Simulation summary

formula, space group, system, functional, result
Ge2NiPd, "P21/m, no. 11", -0.5% (001) biaxial strain, PET-MAD-S 1.6 (machine-learned potential), volume per atom 14.7 A^3/atom
Al5Mo, "P6322, no. 182", -, r²SCAN, E_form -0.27 eV per atom